{"compound": "β-Si3N4", "space_group": "P63/m", "system": "C on N's site next to a vacancy of N, charge +1, spin 1/2, on the N site with 3 Si at a mean 1.74 Å and the N site with 3 Si at a mean 1.74 Å, about C1 symmetry, nucleus: N with 3 Si at 1.73 to 1.75 Å, 3.09 Å from the atom with the most spin", "method": "r²SCAN on HSE06 geometries", "remark": "this charge is never the stable one", "quadrupole coupling eQVzz/h of ¹⁴N [MHz]": -2.06, "net spin on the atom (in its Voronoi cell) [electrons]": 0.028}
{"compound": "α-GaN", "system": "N self-interstitial next to a substitutional Al impurity at the Ga site (N(i)–Al(Ga)), charge +2, spin 1/2, about C1 symmetry, nucleus: N with 1 N at 1.18 Å and 2 Ga at 2.06 to 2.12 Å, 1.18 Å from the atom with the most spin", "method": "r²SCAN on HSE06 geometries", "quadrupole coupling eQVzz/h of ¹⁴N [MHz]": 4.12, "net spin on the atom (in its Voronoi cell) [electrons]": 0.267}
{"compound": "wurtzite AlN", "space_group": "P63mc", "system": "C on Al's site, charge +2, spin 1/2, about Cs symmetry, nucleus: N with 4 Al at 1.87 to 1.91 Å, 2.89 Å from the atom with the most spin, mean of 2 alike", "method": "r²SCAN on HSE06 geometries", "quadrupole coupling eQVzz/h of ¹⁴N [MHz]": 0.11, "net spin on the atom (in its Voronoi cell) [electrons]": 0.044}
{"compound": "Si2N2O", "space_group": "No. 36", "system": "substitutional Ge impurity at the Si site (GeSi), charge -1, spin 1/2, about C1 symmetry, nucleus: N with 2 Si at 1.70 Å and 1 Ge at 1.93 Å, 1.93 Å from the atom with the most spin", "method": "r²SCAN on HSE06 geometries", "remark": "this charge is never the stable one", "quadrupole coupling eQVzz/h of ¹⁴N [MHz]": -2.36, "net spin on the atom (in its Voronoi cell) [electrons]": 0.020}